Formula & Symmetry & System & Method & Strain energy [meV per atom] & Direction-averaged in-plane stress σ_ip (positive for tension) [GPa] \\
\hline
KPtS6I & P312, #149 & ε_biax = +1.5% in the (10-10) plane, all other strains zero & MACE-MPA-0 (machine-learned potential) & 1.716 & 0.591 \\